First-principles data

reaction CoCp(CO)2* → CoCp(CO)* + CO* on Si-terminated CoSi2(111) precovered with 16.1 Si per nm², supercell area of 1.49 nm²
functional: rev-vdW-DF2
length of the breaking Co-C bond in the transition state: 3.71 angstrom
magnitude of the imaginary vibrational wavenumber at the saddle point, slab kept rigid: 15 cm^-1
q_ads(TS), net Bader charge: -0.63 e
E_ZPE(TS) − E_ZPE(IS): -0.04 eV

surface Co(CH2CHCH2)(CO)3 splitting into Co(CH2CHCH2)(CO)2 and CO, all adsorbed, on Co/Si-terminated CoSi(100) precovered with 6.4 Cl per nm², supercell area of 1.56 nm²
functional: rev-vdW-DF2
remark: the barrier may be too high, as the path starts above the reactants' lowest state; the saddle has no imaginary mode on a rigid slab; the surface itself rearranges; the layer rearranges into a higher form than its reference, and a lower one may exist
length of the breaking Co-C bond in the transition state: 3.34 angstrom
q_ads(TS), net Bader charge: -0.68 e
E_ZPE(TS) − E_ZPE(IS): -0.02 eV

reaction CoO(EtCp)* → CoO* + (EtCp)* on Co(0001)
functional: rev-vdW-DF2
remark: the saddle has no imaginary mode on a rigid slab; the barrier may be far too high, as the path may not begin at the reactant's lowest pose
length of the breaking Co-C bond in the transition state: 2.81 angstrom
q_ads(TS), net Bader charge: -1.08 e
E_ZPE(TS) − E_ZPE(IS): -0.13 eV